At the DFT (PBEsol) level, DyGaZn [P63/mmc] shows a Hubbard-I f-to-conduction-band excitation energy of 4.0 eV.